DFT results

r2SCAN gives orthorhombic europium monosilicide (Cmcm) an elastic constant C44 of 26.8 GPa, an elastic constant C55 of 60.6 GPa and an elastic constant C66 of 31.4 GPa.